Simulation summary

HSE06 run on zinc-blende GaAs (F-43m), B on Ga's site next to Ga on As's site, charge -1, spin 1/2, about Cs symmetry, nucleus: As with 4 Ga at 2.46 Å, 8.01 Å from the atom with the most spin, mean of 2 alike (remark: the isotropic part lacks core polarization; in a test radical the isotropic part was over 25% off the all-electron value) finished: ⁷⁵As hyperfine principal component A_1 (ordered by increasing magnitude) = 6.43 MHz, intermediate-magnitude principal value of the ⁷⁵As hyperfine tensor = 6.91 MHz, largest-magnitude principal value of the ⁷⁵As hyperfine tensor = 30.6 MHz